Computed values

GeBiSbTe4 [C2/m] by r2SCAN+rVV10 (remark: doubtful: it includes the strain energy of another functional's geometry) => energy of formation -0.15 eV per atom